Q: What does r2SCAN+rVV10 give for orthorhombic RbUZrTe5 (space group Pmma)?
A: The density of states at the Fermi energy including spin-orbit interaction is 0.37 per eV per atom.

Q: What does DFT-r2SCAN give for tetragonal Sr2Mg4GaSn3 (space group P-4m2)?
A: The density of states at the Fermi energy including spin-orbit interaction is 0.30 per eV per atom.